Compound  System  Method  Remark  Result
reaction Rh(cod)(Cp)* → Rh(Cp)* + cod* on Rh(111) precovered with 10.2 H per nm²  1.57 nm² cell, cod: 1,5-cyclooctadiene  harmonic transition-state theory on r²SCAN+rVV10//rev-vdW-DF2  the same calculation in rev-vdW-DF2 missed its lab check on clean surfaces' barriers; any barrier to entering the layer is left out; DFT didn't follow the whole path; the slab's lower magnetic state isn't used; may be too fast, as any rise to the separated fragments isn't counted  log10 of the reaction probability per collision from the gas (300 °C, if the layer doesn't block it) -2.9
IrCl(CO)<sub>3</sub>(a) → IrCl(CO)<sub>2</sub>(a) + CO(a) on boron-precovered iridium (111) at 21.3 B nm⁻²  A = 1.03 nm²  harmonic transition-state theory on r²SCAN+rVV10//rev-vdW-DF2  the same calculation in rev-vdW-DF2 missed its lab check on clean surfaces' barriers; the barrier may be too high, as the path starts above the reactants' lowest state; the search may have missed a lower arrangement of the layer; may be too fast, as any rise to the separated fragments isn't counted  log10 of the reaction probability per collision from the gas (300 °C) 0.0
the reaction AlH3(N(CH3)3)* → AlH3* + N(CH3)3* on Mo(110) precovered with 2.3 (Cp) per nm²  1.75 nm² cell  harmonic transition-state theory on optB88-vdW//rev-vdW-DF2  the same calculation in rev-vdW-DF2 missed its lab check on clean surfaces' barriers; may be too fast, as any rise to the separated fragments isn't counted  log10 of the reaction probability per collision from the gas (300 °C, if the layer doesn't block it) 0.0
reaction Ru(C2H5)Cp(CO)2* → RuCp(CO)2* + C2H5* on Ru(10-15) precovered with 4.1 C2H5 per nm²  A = 1.69 nm²  harmonic transition-state theory on r²SCAN+rVV10//rev-vdW-DF2  the same calculation in rev-vdW-DF2 missed its lab check on clean surfaces' barriers; any barrier to entering the layer is left out; may be too fast, as any rise to the separated fragments isn't counted  log10 of the reaction probability per collision from the gas (300 °C, if the layer doesn't block it) 0.0